First-principles data

Q: What does MACE-MPA-0 (machine-learned potential) give for an In substitutional on Zn in Zn2Sn2PSb3 [C2] (1/8 substitution)?
A: The substitutional energy is 0.2 eV.

Task: estimate the OFR2 result for a Si substitutional on C in Zr3CN2 [P-6m2] (1/6 substitution) (remark: doubtful: it includes the strain energy of another functional's geometry).
Answer: substitutional energy 3.1 eV

Task: estimate the HSE06 hybrid DFT result for a Co substitutional on Ru (next to 5 As and 1 P) in Ru2As3P [Pm] (1/8 substitution) (remark: doubtful: it includes the strain energy of another functional's geometry).
Answer: substitutional energy 1.0 eV

Task: estimate the PET-MAD-S 1.6 (machine-learned potential) result for a Sr substitutional on Ca (4-fold site) in Ca5Ga3 [Fmmm] (1/20 substitution).
Answer: substitutional energy 0.2 eV

Task: estimate the GAM result for a Ti substitutional on Mo (site 2 of 2) in Mo2Ir5Pt [Amm2] (1/8 substitution) (remark: doubtful: it includes the strain energy of another functional's geometry).
Answer: substitutional energy -1.7 eV

Task: estimate the r2SCAN meta-GGA result for Au substituting for Ru in Hf2MoRu [P4/mmm] (1 in 8).
Answer: substitutional energy 0.4 eV

Q: What does rMS-RPBEl give for Ta substituting for Ti in TiAu2 [I4/mmm] (1 in 9) (remark: doubtful: it includes the strain energy of another functional's geometry)?
A: The substitutional energy is 1.4 eV.

Q: What does mBEEF give for a Zn substitutional on Cu in L10 AuCu [P4/mmm] (1/16 substitution) (remark: doubtful: it includes the strain energy of another functional's geometry)?
A: The substitutional energy is -0.3 eV.

Q: What does DFT (PBEsol) give for a Ge substitutional on P (site 1 of 3) in In6N2P3As [P3m1] (1/9 substitution)?
A: The substitutional energy is 1.3 eV.

Task: estimate the DFT (PBEsol) result for a Bi substitutional on Ag in chalcopyrite AgAlTe2 (1/8 substitution).
Answer: substitutional energy 1.7 eV

Q: What does r2SCAN meta-GGA give for an Ag substitutional on Mg in MgLaCuGa [F-43m] (1/8 substitution)?
A: The substitutional energy is 0.4 eV.

Task: estimate the PET-MAD-S 1.6 (machine-learned potential) result for In substituting for Ga in NiGa4Al [I4/mcm] (1 in 16).
Answer: substitutional energy 0.5 eV

Q: What does DFT-LDA give for an In substitutional on Ge (site 1 of 5) in Sn2Ge6Se7Te [Cm] (1/12 substitution) (remark: doubtful: it includes the strain energy of another functional's geometry)?
A: The substitutional energy is -0.1 eV.

Q: What does DFT-LDA give for Ag substituting for Cu in Cu3Ge [P63/mmc] (1 in 18) (remark: doubtful: it includes the strain energy of another functional's geometry)?
A: The substitutional energy is 0.5 eV.

Task: estimate the DFT (PBEsol) result for an Al substitutional on Ga in CaPtPdGa2 [I-4m2] (1/10 substitution).
Answer: substitutional energy -0.1 eV

Task: estimate the TM result for Au substituting for Rh (site 1 of 3) in Zr3MoRh2 [P-3m1] (1 in 12) (remark: doubtful: it includes the strain energy of another functional's geometry).
Answer: substitutional energy 0.9 eV

Q: What does optPBE-vdW give for a Se substitutional on Te (next to 3 Ag and 1 Te) in Ag2Te2S [P-1] (1/12 substitution) (remark: doubtful: it includes the strain energy of another functional's geometry)?
A: The substitutional energy is 0.0 eV.

Q: What does r2SCAN meta-GGA give for a Ga substitutional on Al in ZrNbAlC [P63mc] (1/8 substitution)?
A: The substitutional energy is -0.1 eV.

Q: What does r2SCAN meta-GGA give for an Au substitutional on Co in MnCoPtZn [F-43m] (1/8 substitution)?
A: The substitutional energy is -0.5 eV.

Q: What does PBEsol+D3(BJ) give for a Bi substitutional on Sn in SnS2 [I-42d] (1/10 substitution) (remark: doubtful: it includes the strain energy of another functional's geometry)?
A: The substitutional energy is 1.7 eV.

Task: estimate the SCAN+rVV10 result for a N substitutional on As (next to 4 In) in In3Ga2As2Sb3 [C2] (1/6 substitution) (remark: doubtful: it includes the strain energy of another functional's geometry).
Answer: substitutional energy 1.4 eV

Q: What does SevenNet-l3i5 (machine-learned potential) give for an Y substitutional on Sn in romarchite (SnO) (1/16 substitution) (remark: doubtful: it includes the strain energy of another functional's geometry)?
A: The substitutional energy is -3.2 eV.

Task: estimate the DFT (PBEsol) result for a Zn substitutional on Cu in CuAu-ordered CuAlS2 (1/16 substitution) (remark: doubtful).
Answer: substitutional energy 1.0 eV

Q: What does AM05 give for a Nb substitutional on Zr in Zr3O [P6322] (1/18 substitution) (remark: doubtful: it includes the strain energy of another functional's geometry)?
A: The substitutional energy is 0.8 eV.